DFT results

With DFT-r2SCAN, we obtain for an O vacancy with added H near the interface of SiO2 on Si0.75Ge0.25(110) strained to Si (0.3 Å into the amorphous SiO2 from interface 1) (remark: one site in one model; this method missed its lab check) a Si-H bond length, charge state 0 of 1.483 Å, a harmonic Si-H stretch frequency at charge 0 of 2086 1/cm, an anharmonic Si–H stretching frequency, charge state 0 of 1949 1/cm, a harmonic Si–D stretching frequency, charge state 0 of 1501 1/cm and an anharmonic Si-D stretching frequency, charge state 0 of 1431 1/cm.
With DFT-r2SCAN, we obtain for P on Si's site with added H near the interface of SiO2 on Si(001) (2.7 Å into the Si from interface 1) (remark: one site in one model; this method missed its lab check) a Si-H bond length, charge state 0 of 1.479 Å, a harmonic Si-H stretch frequency at charge 0 of 2236 1/cm, an anharmonic Si–H stretching frequency, charge state 0 of 2171 1/cm, a harmonic Si–D stretching frequency, charge state 0 of 1609 1/cm and an anharmonic Si-D stretching frequency, charge state 0 of 1575 1/cm.
With DFT-r2SCAN, we obtain for O vacancy with 2 added H atoms near the amorphous Al2O3/amorphous SiO2 interface (d_int = 1.7 Å (in a-SiO2, from interface #1)) (remark: one site in one model; this method missed its lab check) a Si-H bond length, charge state +2 of 1.477 Å, a harmonic Si-H stretch frequency at charge +2 of 2248 1/cm, an anharmonic Si–H stretching frequency, charge state +2 of 2187 1/cm, a harmonic Si–D stretching frequency, charge state +2 of 1618 1/cm and an anharmonic Si-D stretching frequency, charge state +2 of 1586 1/cm.